{"formula": "Rh₂PdSe₄", "sg": "C2/m", "xc": "r2SCAN", "principal EFG component V_zz at the Rh site [×10²¹ V/m²]": 1.86, "EFG asymmetry parameter η at the Rh site": 0.61}
{"formula": "Na3Li3Cr2F12", "sg": "Ia-3d", "xc": "r²SCAN+U", "Bader volume averaged over Na sites [Å³]": 8.2, "Bader volume averaged over Li sites [Å³]": 2.9, "Bader volume averaged over Cr sites [Å³]": 7.5, "Bader volume averaged over F sites [Å³]": 15.1}
{"formula": "YPt", "sg": "Cmcm", "xc": "r2SCAN", "elastic constant C11 [GPa]": 132, "elastic constant C12 [GPa]": 72.3, "elastic constant C13 [GPa]": 97.4, "elastic constant C22 [GPa]": 175, "elastic constant C23 [GPa]": 105, "elastic constant C33 [GPa]": 149}
{"formula": "HfRhSr₂O₆", "sg": "Fm3̄m", "xc": "r2SCAN", "volume-specific absorption cross-section σ_abs/V of a small sphere in H₂O (400–700 nm) [μm²/μm³]": 2.6, "volume-specific absorption cross-section σ_abs/V of a small sphere in H₂O (700–1350 nm) [μm²/μm³]": 1.3}
{"formula": "Ni₂LaSi", "sg": "R3̄m", "xc": "r2SCAN", "formation energy per atom [eV per atom]": -0.66}
{"formula": "ZrCe₃K₃S₈", "sg": "R3̄m", "xc": "r²SCAN+rVV10", "average volume per atom [Å^3/atom]": 28.6}
{"formula": "NiSnCl₆ (nickel hexachlorostannate)", "sg": "P3̄1c", "xc": "HSE06", "largest magnitude of the magnetisation integrated over one Ni-centred atomic sphere [μ_B]": 1.69}
{"formula": "La5RhIr2", "sg": "Cmcm", "xc": "r2SCAN", "formation energy per atom [eV per atom]": -0.65}
{"formula": "Zn₂TlRb₃F₈", "sg": "P3̄m1", "xc": "r2SCAN", "principal EFG component V_zz at the Tl site [×10²¹ V/m²]": -10.0, "EFG asymmetry parameter η at the Tl site": 0.00, "principal EFG component V_zz at the Zn site [×10²¹ V/m²]": -4.11, "EFG asymmetry parameter η at the Zn site": 0.00, "absolute value of the nuclear quadrupole coupling constant of zinc [MHz]": 12.1, "highest Zn NQR frequency [MHz]": 3.64}
{"formula": "Ag2CoF4", "sg": "Pbca", "xc": "r²SCAN+U", "principal EFG component V_zz at the Ag site [×10²¹ V/m²]": -6.16, "EFG asymmetry parameter η at the Ag site": 0.80, "principal EFG component V_zz at the Co site [×10²¹ V/m²]": 9.66, "EFG asymmetry parameter η at the Co site": 0.02, "absolute value of the nuclear quadrupole coupling constant of cobalt [MHz]": 98.1, "highest Co NQR frequency [MHz]": 21.0}
{"formula": "Mn₂CeBa₃O₉", "sg": "P3̄m1", "xc": "r²SCAN+U", "mean Bader charge on barium atoms [e]": 1.57, "mean Bader charge on cerium atoms [e]": 2.30, "mean Bader charge on manganese atoms [e]": 1.99, "mean Bader charge on oxygen atoms [e]": -1.22}
{"formula": "ZnRh₅Mg₆", "sg": "Immm", "xc": "r2SCAN", "formation energy per atom [eV per atom]": -0.47}
{"formula": "Zn₃Ag₄MgLa₂", "sg": "P4̄m2", "xc": "r2SCAN", "formation energy per atom [eV per atom]": -0.25}
{"formula": "PdZr₃S", "sg": "Cmcm", "xc": "r2SCAN", "average volume per atom [Å^3/atom]": 19.8}
{"formula": "MgAu2Ga2", "sg": "P63/mmc", "xc": "r2SCAN", "imaginary part of the interband dielectric function at 3 eV": 9.1, "imaginary part of the interband dielectric function at 5 eV": 4.1}
{"formula": "NiAs-type CrSe", "sg": "P63/mmc", "xc": "r2SCAN", "imaginary part of the interband dielectric function at 0.5 eV": 57, "imaginary part of the interband dielectric function at 0.75 eV": 25, "imaginary part of the interband dielectric function at 1 eV": 13, "imaginary part of the interband dielectric function at 1.25 eV": 9.5, "imaginary part of the interband dielectric function at 1.5 eV": 4.9, "imaginary part of the interband dielectric function at 2 eV": 3.7}
{"formula": "Mg₂SrCs₃H₉", "sg": "P3̄m1", "xc": "r2SCAN", "average volume per atom [Å^3/atom]": 17.2}
{"formula": "C₁₀H₁₈BaN₂O₁₈", "sg": "C2/m", "xc": "r²SCAN+rVV10", "number of electrons in occupied 5p states per Ba atom": 6.0, "occupied Ba 5p band centre relative to the VBM [eV]": -10.11, "number of electrons in occupied 2p states per C atom": 2.1, "occupied C 2p band centre relative to the VBM [eV]": -5.95, "number of electrons in occupied 2p states per O atom": 4.7, "occupied O 2p band centre relative to the VBM [eV]": -3.51}
{"formula": "Mo₇Ta", "sg": "Pmmm", "xc": "r2SCAN", "density of states at the Fermi energy [per eV per atom]": 0.49}
{"formula": "Ag₃BaS₃", "sg": "P6₃/m", "xc": "r²SCAN+rVV10", "mean Bader charge on silver atoms [e]": 0.39, "mean Bader charge on barium atoms [e]": 1.47, "mean Bader charge on sulfur atoms [e]": -0.87}
{"formula": "Ba6RhS2I3", "sg": "C2/m", "xc": "r²SCAN+rVV10", "magnetic moment [μB/atom]": 0.15}
{"formula": "PbCdCsAs₂", "sg": "C2/m", "xc": "r²SCAN+rVV10", "principal EFG component V_zz at the Cs site [×10²¹ V/m²]": 2.12, "EFG asymmetry parameter η at the Cs site": 0.90, "absolute value of the nuclear quadrupole coupling constant of cesium [MHz]": 0.176, "highest Cs NQR frequency [MHz]": 0.034, "principal EFG component V_zz at the Cd site [×10²¹ V/m²]": -12.2, "EFG asymmetry parameter η at the Cd site": 0.93}
{"formula": "CuCaO₂", "sg": "P2₁/c", "xc": "HSE06", "largest magnitude of the magnetisation integrated over one Cu-centred atomic sphere [μ_B]": 0.68, "largest magnitude of the magnetisation integrated over one O-centred atomic sphere [μ_B]": 0.15, "lab value": "CuCaO2 (P4/mmm): ordered moment = 0.51 μB (for Cu)"}
{"formula": "Mn₅Te₄O₁₂Cl₂", "sg": "P2₁/c", "xc": "r²SCAN+U+rVV10", "principal EFG component V_zz at the Cl site [×10²¹ V/m²]": -4.42, "EFG asymmetry parameter η at the Cl site": 0.87, "absolute value of the nuclear quadrupole coupling constant of chlorine [MHz]": 8.73, "highest Cl NQR frequency [MHz]": 4.89}